At the DFT (PBEsol) level, Mg6SiCTe2 in Fm-3m (remark: doubtful: the cell and its end members may not have kept one structure) shows an enthalpy of mixing ΔH_mix from the Pm-3m end members Mg3CTe and Mg3SiTe of -32.51 meV/atom.